HSE06-D3(BJ)//r²SCAN+rVV10 with a CCSD(T) cluster correction predicts that the etch step (*O)Si(OH)3 + H2O(g) + H2O(g) → *OH + H2O(g) + Si(OH)4(g) (H2O breaking the last Si-O back bond, with a second H2O as the proton's relay; once the site has reacted with 2 H2O) on noncrystalline SiO₂ surface with 4.1 OH per 100 Å² (Si site with initial Si-O bond lengths of 1.62, 1.63, 1.63 and 1.63 Å, cleavage of the 1.63 Å bond, 1.45 nm² surface cell) (remark: not checked against measurements; one patch of a glass that a learned potential made; one site of one small amorphous model; the surface is metastable, as it has a lower form) has a co-adsorption energy of the two reactant molecules (negative if bound) of -1.28 eV, a relative energy of the separated products (separated reactants = 0) of 0.83 eV, an energy of reaction from infinitely separated reactants to surface-bound products prior to desorption of -0.78 eV and an E_des (both gaseous products together) of 1.60 eV.